At the PBE+D3(BJ) level, a neutral Ga-on-In antisite (GaIn) in indium gallium oxide (InGaO$_{3}$) (R32) (40-atom cell, chemical potentials of the pure elements) (remark: doubtful: it includes the strain energy of another functional's geometry) shows an E$_{form}$ of -0.7 eV.

According to PBEsol, an O substitutional on N (ON) in delta-titanium nitride (sublattice concentration 1/16) has a substitution energy of -1.6 eV.

According to LDA, a neutral missing W atom (VW) in molybdenum tungsten oxide (MoWO$_{6}$) (P4mm) (32 atoms per supercell) has a net spin magnetisation per cell of 3.993 μB and a maximum local spin moment of 1.131 μB.

At the vdW-DF-cx level, a P substitutional on S (PS) in TaMoS$_{2}$Se$_{2}$ (P$\bar{6}$m2) (sublattice concentration 1/8) shows a near-Fermi-level density of states (DOS, window half-width ≈ 0.4 eV) of 0.397 states/eV per atom.

According to PBEsol, Ge$_{6}$Si$_{6}$SeN$_{15}$ (R3) (remark: doubtful) has a maximum local spin moment of 0.031 μB.

According to r2SCAN, the (001) surface of FeB-type manganese monoboride (6.1 Å thick film) (remark: doubtful: it includes the strain energy of another functional's geometry) has a γ$_{surf}$ of 3.4 J/m².

According to PET-MAD-S 1.6 (machine-learned potential), the (110) surface of stishovite (silica) (11.8 Å thick film) has a γ$_{surf}$ of 1.3 J/m². Measurements on SiO2 (amorphous) find a mean surface energy of 0.26 J/m² (296 K, total surface energy (enthalpy), heat of solution).

At the PBE level, SnSi3C2Ge2 (Pm) shows a mean nearest-neighbour distance of Sn of 2.248 Å.